Calculated properties

HfN6Nb2Ti3 in P312 was studied in PBEsol, where its stiffness matrix element C33 equals 624.2 GPa, its stiffness matrix element C44 equals 169.9 GPa, its ν_VRH equals 0.245, its longitudinal sound velocity v_l (polycrystalline) equals 8.148 km s⁻¹, its isotropic aggregate V_S equals 4.735 km s⁻¹ and its Debye temperature from elastic wave velocities equals 717.0 K.
Within PBEsol, CsO8P2Rb2Sc in P-3m1 is found to have a stiffness matrix element C33 of 70.26 GPa, a stiffness matrix element C44 of 27.74 GPa, a ν_VRH of 0.281, a longitudinal sound velocity v_l (polycrystalline) of 5.186 km s⁻¹, an isotropic aggregate V_S of 2.864 km s⁻¹ and a Debye temperature from elastic wave velocities of 382.7 K.